First-principles data

With r²SCAN, we obtain for cubic Mn$_3$IrC (space group Pm$\bar{3}$m, no. 221) a largest atomic magnetic moment of 2.84 μB, a μ$_{0M}$ of 0.00 T, a Fermi-level spin polarization magnitude of 0.00 % and an energy of the lowest non-ferromagnetic order relative to the ferromagnetic state of -209 meV per magnetic atom.
With r²SCAN, we obtain for tetragonal Sr$_5$O$_4$ (space group I4/m, no. 87) a net magnetization of 0.00 μB/atom.
With r²SCAN, we obtain for orthorhombic Cu$_2$NiSiS$_4$ (space group Fmm2, no. 42) a volume per atom of 17.4 Å³/atom.
With r2SCAN+rVV10, we obtain for Y4InN5 (space group R-3m) a volume per atom of 14.1 Å³/atom.